{"formula": "HfSnO4", "sg": "P2/c", "xc": "DFT-PBE", "formation energy per atom [eV/atom]": -2.50}
{"formula": "Si5C3Ge2", "sg": "Cm", "xc": "DFT-PBEsol", "remark": "doubtful: it relaxed to a cell whose proportions differ from the given one's by over 8%", "formation energy per atom [eV/atom]": 0.18}
{"formula": "ordered Sn0.5Si0.5O2", "sg": "F222", "xc": "DFT-r2SCAN", "remark": "doubtful: it includes the strain energy of another functional's geometry", "formation energy per atom [eV/atom]": -2.22}
{"formula": "Si5C", "sg": "I-4m2", "xc": "DFT-PBEsol", "formation energy per atom [eV/atom]": 0.23}
{"formula": "GaAlNAs", "sg": "P2221", "xc": "DFT (LDA)", "formation energy per atom [eV/atom]": -0.50}
{"formula": "magnesium metasilicate", "sg": "C2/m", "xc": "MACE-MPA-0 (machine-learned potential)", "formation energy per atom [eV/atom]": -2.92, "experiment": "MgSiO3 (α1): formation enthalpy = -1548.9 kJ/mol (298 K)"}
{"formula": "Mo4FeCoB4", "sg": "P4/m", "xc": "SCAN", "remark": "doubtful: it includes the strain energy of another functional's geometry", "formation energy per atom [eV/atom]": -0.39}
{"formula": "ordered Ta0.5Nb0.5Sb", "sg": "Imm2", "xc": "MACE-MPA-0 (machine-learned potential)", "formation energy per atom [eV/atom]": -0.01}
{"formula": "molybdenum monophosphide", "sg": "P63/mmc", "xc": "MACE-MPA-0 (machine-learned potential)", "formation energy per atom [eV/atom]": -0.63}
{"formula": "barium hydride chloride", "sg": "P4/nmm", "xc": "DFT-PBE", "formation energy per atom [eV/atom]": -1.61}
{"formula": "BaCaTiRuO6", "sg": "Pmmm", "xc": "DFT (LDA)", "formation energy per atom [eV/atom]": -2.82}
{"formula": "GeSb2Se2Te2", "sg": "R3m", "xc": "DFT (LDA)", "remark": "doubtful: it includes the strain energy of another functional's geometry", "formation energy per atom [eV/atom]": -0.13}
{"formula": "ordered In0.2Ga0.8As", "sg": "R3m", "xc": "PET-OMat-S (machine-learned potential)", "formation energy per atom [eV/atom]": -0.29}
{"formula": "gallium sesquiselenide", "sg": "R-3c", "xc": "PET-OMAD-S (machine-learned potential)", "formation energy per atom [eV/atom]": -0.40, "experiment": "Ga2Se3 (phase not stated): formation enthalpy = -406 kJ/mol"}
{"formula": "InGaAsSb", "sg": "Pmm2", "xc": "DFT-PBE", "formation energy per atom [eV/atom]": -0.16}
{"formula": "Cd3SSe2", "sg": "P-3m1", "xc": "optB88-vdW", "remark": "doubtful: it includes the strain energy of another functional's geometry", "formation energy per atom [eV/atom]": -0.57}